Computed values

At the r2SCAN meta-GGA level, chalcopyrite CdSiAs2 shows a crystallographic density D_x of 5.04 g/cm3, an energy above the lowest-energy combination of other phases of -48 meV atom⁻¹ and an atomisation energy per atom of 3.07 eV per atom. Experiment gives it a density of 5.12 g/cm³ (chalcopyrite, from lattice constants).

According to r2SCAN meta-GGA, cubic Li3AlN2 (Pn-3m, No. 224) has a crystallographic density D_x of 2.51 g/cm3, an energy above the lowest-energy combination of other phases of 216 meV atom⁻¹ and an atomisation energy per atom of 3.76 eV per atom. Experiment gives Li3AlN2 (antifluorite type, Ia-3) a density of 2.33 g/cm³.